Computed values

clean As-terminated Si(001)-(2×1), neutral Pb atom on Si's site, 2.36 nm² cell by r²SCAN+rVV10 (remark: this method missed its lab check) -> second-layer (first subsurface layer) segregation energy, referenced to the ninth layer, negative if favourable -0.65 eV, segregation energy from the ninth to the third atomic layer (between the dimer rows), negative if favourable -0.49 eV, ΔE(9→4) between dimer rows, negative when favorable -0.36 eV, segregation energy from the ninth to the fourth atomic layer (under a dimer row), negative if favourable 0.26 eV, ΔE_seg (L9 → L6), <0 favourable -0.02 eV
clean P-terminated Si(001)-(2×1), neutral Pb atom on Si's site, 2.36 nm² cell by RPBE//r²SCAN+rVV10 (remark: r2SCAN+rVV10 missed its lab check) -> second-layer (first subsurface layer) segregation energy, referenced to the ninth layer, negative if favourable -0.78 eV, segregation energy from the ninth to the third atomic layer (between the dimer rows), negative if favourable -0.60 eV, ΔE(9→4) between dimer rows, negative when favorable -0.42 eV, segregation energy from the ninth to the fourth atomic layer (under a dimer row), negative if favourable 0.32 eV, ΔE_seg (L9 → L6), <0 favourable -0.02 eV
bare Si(001)(2×1) in a four-dimer periodic model, neutral Al atom on Si's site, 1.18 nm² cell by rev-vdW-DF2//r²SCAN+rVV10 (remark: r2SCAN+rVV10 missed its lab check; includes a rearrangement of the surface; may include the trapping of the dopant's carrier) -> second-layer (first subsurface layer) segregation energy, referenced to the ninth layer, negative if favourable -0.49 eV